{"formula": "hydroxylated monoclinic HfO2(-111) surface (2.3 terminal OH/nm², 2.3 bridging OH/nm²)", "case": "C atom (bonded to H, 2 C and Ru; one of 5 alike) of intact adsorbed (2,4-dimethylpentadienyl)(ethylcyclopentadienyl)ruthenium, surface concentration Γ = 0.76 nm⁻²", "xc": "PBEsol ΔSCF on r2SCAN+rVV10 geometries", "remark": "not checked against measurements", "core-level C 1s binding-energy shift (relative to C bonded to H, 2 C and Ru in gaseous Ru(EtCp)(dmpd), a mean over 5 such atoms) [eV]": -0.05}
{"formula": "metathesis reaction InCl3 + BBr3 → InBrCl2 + BBr2Cl in the gas phase", "xc": "r2SCAN-D4//ωB97X-D3(BJ)", "remark": "not checked against measurements", "ΔrH(298 K) [kJ/mol]": -30.0}
{"formula": "(001)-oriented polar orthorhombic Hf0.5Zr0.5O2 (space group Pca2_1) between short-circuited titanium-terminated TiN(111) electrodes", "case": "8 cation planes thick, ordered alloy, rock-salt TiN strained to fit the film, abrupt single-domain model, polarization counted from cubic fluorite, with Y in place of all the outermost cations and 1/2 O removed for each outermost cation at its top interface, polarized away from the top interface", "xc": "r2SCAN+rVV10", "remark": "not checked against measurements; the film became distorted at an interface", "bulk-normalized out-of-plane polarization at the film's midplane [%]": 73}
{"formula": "slab of Ge(110) whose top-layer atoms are each capped with one H", "case": "etch step (*Ge)(*GeH)2GeI + HI(g) → (*GeH)2GeI2 + *GeH (HI breaking the Ge-Ge back bond), lateral cell size: 1.36 nm²", "xc": "rev-vdW-DF2//r2SCAN+rVV10", "remark": "not checked against measurements", "binding energy of the reactant to the surface (negative if bound) [eV]": -0.23}
{"formula": "the reaction AlH(CH3)2F* + RuF4* → Ru(CH3)F4* + AlH(CH3)F* on Al/Ru-terminated RuAl(110)", "xc": "harmonic transition-state theory on optB88-vdW//rev-vdW-DF2", "remark": "the same calculation in rev-vdW-DF2 missed its lab check on barriers; only an estimate, as no saddle converged", "log10 k_fwd (s⁻¹ per site, unit coverages) at 200 °C": 2.0, "log10 k_fwd (s⁻¹ per site, unit coverages) at 300 °C": 3.9, "log10 k_fwd (s⁻¹ per site, unit coverages) at 400 °C": 5.2, "log10(k_rev/s⁻¹) at 300 °C, per site at unit coverages": -0.6}
{"formula": "substitutional Al on the Si site near the Si3N4 surface covered with SiO2", "case": "mixed N/O coordination (1 N, 3 O), 1.1 Å inside a-SiO2 from interface 2", "xc": "DFT-HSE06", "remark": "one site in one model", "net magnetic moment (spin only) in charge state -1 [μ_B]": 0.00, "minimum bond length at the Al atom (Al–O bond), charge state -1 [Å]": 1.736, "IAO-based partial atomic charge on Al at total charge -1 [e]": 1.31}
{"formula": "TaSi2", "sg": "P6222", "case": "Pd dissolved, chemical potentials bounded by the elemental phases or spontaneous vacancy formation, competing compounds not considered", "xc": "PBEsol on r2SCAN geometries", "remark": "the same calculation in r2SCAN missed its lab check", "equilibrium activation energy for diffusion by the Si vacancy mechanism, relative to its most stable site (Ta-rich limit) [eV]": 2.24, "activation energy for Si-vacancy-mediated diffusion at equilibrium under Si-rich conditions, referenced to the most stable site [eV]": 3.81}
{"formula": "ordered Hf0.5Zr0.5O2", "sg": "Pc", "case": "Rh dopant on a Hf site (RhHf), μ_tot(q = +1) = 2 μB, μ_tot(q = 0) = 1 μB", "xc": "DFT-r2SCAN", "remark": "such values missed their lab check", "E(q = +1, Req of q = 0) − E(q = +1, Req of q = +1) [eV]": 0.73, "HR factor, q = +1, starting at the q = 0 geometry": 19, "effective phonon energy at charge +1, +1/0 configuration coordinate [meV]": 29, "E(q = 0, Req of q = +1) − E(q = 0, Req of q = 0) [eV]": 0.83, "HR factor, q = 0, starting at the q = +1 geometry": 22, "effective phonon energy at charge 0, +1/0 configuration coordinate [meV]": 29}
{"formula": "W", "sg": "Im-3m", "case": "[-111] step on the (211) surface, mean for W atoms coordinated by 12 atoms within 3.28 Å, non-reconstructed (734) vicinal with single-height steps separating terraces of width 15.6 Å", "xc": "DFT-PBEsol", "atomic shift from the bulk-truncated position perpendicular to the vicinal plane (positive toward the vacuum) [Å]": 0.03, "mean signed deviation of bond lengths from their bulk values [%]": -0.7, "εd − EF (occupied states only) [eV]": -2.71}
{"formula": "metathesis reaction ReF6 + BCl3 → ReClF5 + BCl2F in the gas phase", "xc": "CCSD(T)//ωB97X-D3(BJ)", "remark": "not checked against measurements; strong spin-orbit coupling is left out", "ΔrH(298 K) [kJ/mol]": -58.0}
{"formula": "Nb", "sg": "Im-3m", "case": "substitutional Mg (Nb site) at the 1/2⟨111⟩ dislocation of screw character, slip vector 1/2⟨111⟩, line sense along ⟨111⟩, one defect per 8.5 Å of dislocation length", "xc": "DFT-PBEsol", "remark": "the same calculation in r2SCAN missed its lab check in other metals", "defect–dislocation binding energy, positive for attraction [eV]": 0.04}
{"formula": "AlN", "case": "vacant N site next to a Hf dopant on an Al site (VN–HfAl), μ_tot(q = +2) = 0 μB, μ_tot(q = +1) = 1 μB", "xc": "DFT-HSE06", "remark": "the pair isn't bound at some charges; such values missed their lab check", "photoluminescence linewidth at 0 K for recombination of a conduction-band electron with the defect in charge state +2 [eV]": 0.50, "PL band width W(0 K) for hole capture by the +1 state [eV]": 0.50}
{"formula": "GaAs", "case": "interstitial Cl (Cl_i), q = +1", "xc": "r2SCAN + T-matrix", "remark": "not checked against measurements; the defect's scattering is probably a little low; a charged defect's resonance can depend on the cell's size; rough, as an atom is too loosely held to be harmonic", "lowest phonon scattering resonance frequency (sharp or broad) from phase-shift analysis [THz]": 1.2}
{"formula": "reaction of NH3 with In(OH)2(H2O)–OIn(OH)2(H2O) (model compound for In2O3) that cleaves the In–O linkage in aqueous solution", "case": "3 addl. explicit H2O, 1 M etchant, alt. path (not lowest found), ligand association at the metal first", "xc": "LC-ωPBE-D3(BJ)/SMD//B3LYP-D4", "remark": "this method missed its lab check; the metal has fewer neighbors than in many solids, so may react far more easily than its film; the metal may hold too few waters; ωB97M-V's barriers on metals are below measured ones; forms with a further bridge, which can be much lower, were left out", "Gibbs energy of activation at 25 °C taken as the largest increase from the reactants or any preceding minimum [kJ/mol]": 46.0}
{"formula": "amorphous Ta2O5 with a surface OH density of 4.7 nm⁻²", "case": "N atom (in C7H12NOZr; bonded to 2 C and Zr) of the adsorbed product of the step O-Zr(C5H5)(NMe2)2* + H2O → O-Zr(C5H5)(NMe2)(OH)* + HNMe2 (earlier: ZrCp(NMe2)3 binds at O-H and loses NMe2 as HNMe2), surface concentration Γ = 0.79 nm⁻²", "xc": "HSE06 ΔSCF on r2SCAN+rVV10 geometries", "remark": "not checked against measurements; one small patch, and a learned potential made the glass; the surface is metastable, as it has a lower form; the product may have lower forms", "N 1s chemical shift relative to N bonded to 2 C and Zr in gaseous cyclopentadienyltris(dimethylamido)zirconium, averaged over 3 such atoms [eV]": -0.17}
{"formula": "amorphous oxide with a metal composition of In:Ga:Zn = 1:1:2", "case": "Ga atom (bonded to 4 O; 3.21 Å from the defect) at an O vacancy (charge +2; the missing O was bonded to 2 In and 1 Ga; nearest metals In at 2.3 Å, In at 2.3 Å, Ga at 3.2 Å, Ga at 3.3 Å and Ga at 3.3 Å)", "xc": "LAK on r2SCAN geometries", "remark": "such values missed their lab check; a learned potential made the glass; includes a lasting rearrangement of the glass", "nuclear quadrupole coupling constant C_Q of ⁷¹Ga [MHz]": -17.2}
{"formula": "amorphous In-Ga mixed oxide with a molar In-to-Ga ratio of 1:1", "case": "In atom (bonded to 5 O; 3.96 Å from the defect) at interstitial H (charge -1; as H on metal; nearest metals In at 1.8 Å, Ga at 2.9 Å, Ga at 3.0 Å, Ga at 3.2 Å and Ga at 3.3 Å)", "xc": "DFT-r2SCAN", "remark": "not checked against measurements; a learned potential made the glass; usually not the lowest form at this charge; without the cell's charged background, about 0.2 eV higher per unit of positive charge; with the core hole its sign may differ", "In 1s binding energy shift without final-state effects, relative to the In average in the defect-free film [eV]": -0.06, "change in the atom's initial-state In 1s binding energy on introducing the defect [eV]": 0.01}
{"formula": "β-Ga2O3", "sg": "C2/m", "case": "Ag on Ga's site, charge -1, spin 1/2, on the Ga site with 6 O at a mean 2.00 Å, about C1 symmetry, nucleus: O with 3 Ga at 1.85 to 2.04 Å and 1 Ag at 2.25 Å, 2.25 Å from the atom with the most spin", "xc": "DFT-HSE06", "smallest-magnitude principal value of the ¹⁷O hyperfine tensor [MHz]": -24.7, "¹⁷O principal hyperfine coupling constant (middle by magnitude) [MHz]": -24.7, "¹⁷O A-tensor eigenvalue of largest magnitude [MHz]": -65.3, "core-polarisation term of the isotropic ¹⁷O HFCC [MHz]": 11.0}
{"formula": "TiN", "sg": "Fm-3m", "case": "ordered alloy with Mo on 1 of 8 Ti sites, neutral Ti7MoN8 cell of symmetry Fm-3m, in tension along [100], other stresses relaxed", "xc": "DFT-r2SCAN", "lateral strain in the [010] direction at 1% elongation [%]": -0.2, "lateral strain in the [010] direction at 2.5% elongation [%]": -0.4, "lateral strain in the [010] direction at 5% elongation [%]": -0.8, "lateral strain in the [010] direction at 7.5% elongation [%]": -1.1, "lateral strain in the [010] direction at 10% elongation [%]": -1.5, "lateral strain in the [010] direction at 12.5% elongation [%]": -1.8}
{"formula": "H2(ads) → 2 H(ads) on Al-terminated Al3Ta(110), Al precoverage 17.2 nm⁻²", "case": "periodic surface cell of 1.4 square nanometres", "xc": "harmonic transition-state theory on optB88-vdW//rev-vdW-DF2", "remark": "the same calculation in rev-vdW-DF2 missed its lab check on clean surfaces' barriers", "log10(k_rev/s⁻¹) at 300 °C, per site at unit coverages": 4.6, "log10 of the reaction probability per gas-surface collision at 300 °C": -10.4}
{"formula": "gaseous RhH(C2H4)(PH2)Cp", "xc": "ωB97X-D3(BJ)", "electric dipole magnitude [D]": 2.82}
{"formula": "C-doped BAs (F-43m, 6.25% of As sites substituted, 2.3×10²¹ cm⁻³)", "case": "neutral dopants in a periodic supercell, undoped r2SCAN lattice parameters, without SOC", "xc": "HSE06 on r2SCAN geometries", "remark": "not checked against measurements", "hole–dopant coupling strength (RMS matrix element × cell volume, Δk = 0.93 Å⁻¹, 0.52 eV from the VBM) [eV Å³]": 31}
{"formula": "low-cristobalite SiO2(101) (single-silanol coverage: 4.9 nm⁻²)", "case": "band of the Si-O stretch of O bonded to Mo and Si (mixed with the Mo-O stretch of O bonded to Mo and Si; one mode per cell) at the reacting site before the step O-MoOCl3* + H2S → O-MoOCl2(SH)* + HCl (earlier: MoOCl4 binds at O-H and loses Cl as HCl), slab model with a cell area of 1.6 nm²", "xc": "DFT-PBEsol", "remark": "not checked against measurements", "IR intensity per cell with the field normal to the surface [km/mol]": 400}
{"formula": "ZnO", "case": "Mg dopant on a Zn site next to an Ag dopant on a Zn site (MgZn–AgZn), charge 0, spin 1/2, about C1 symmetry, nucleus: O with 3 Zn at 1.94 Å and 1 Ag at 2.29 Å, 2.29 Å from the atom with the most spin", "xc": "DFT-HSE06", "smallest-magnitude principal value of the ¹⁷O hyperfine tensor [MHz]": -0.93, "¹⁷O principal hyperfine coupling constant (middle by magnitude) [MHz]": -0.98, "¹⁷O A-tensor eigenvalue of largest magnitude [MHz]": -31.5, "core-polarisation term of the isotropic ¹⁷O HFCC [MHz]": 8.45}